DFT results

## Hf3BSe3 (P2_1/m)
HSE06 results
remark: doubtful: it includes the strain energy of another functional's geometry
E_f: -1.33 eV per atom

## Ti4Ir3 (R-3)
PET-OMat-S (machine-learned potential) results
volume: 15.1 Å3/atom

## Mg3Rh2PdIn3 (P-62m), neutral Mg on the In site, periodic cell with 27 atoms
r2SCAN results
DOS near EF (about ±0.4 eV): 0.420 states/eV per atom

## Cd8Zn2S2Te5Se3 (C2)
LDA results
remark: doubtful: it includes the strain energy of another functional's geometry
E_f: -0.40 eV per atom

## Pt8In(100) (I4/mmm), 12.6 Å thick
r2SCAN results
γ_surf: 2.12 J m⁻²

## V2TiO5(001) (Cmcm), 9.7 Å thick
PBEsol results
remark: doubtful: the result may have an error that comes from the set-up or the analysis
largest local magnetic moment (spin contribution): 1.424 Bohr magnetons

## Sc4RhPd3(110) (P4/mmm), 9.1 Å thick
LDA results
WF: 3.41 eV

## HfTiTe2 (P-62m)
LDA results
remark: doubtful: it includes the strain energy of another functional's geometry
E_f: -0.73 eV per atom